First-principles data

- ordered PbTe0.5S0.5 [P4/mmm]: LDA (VWN) (remark: doubtful: it includes the strain energy of another functional's geometry) mixing energy relative to PbS and PbTe in the Fm-3m structure 87.53 meV/atom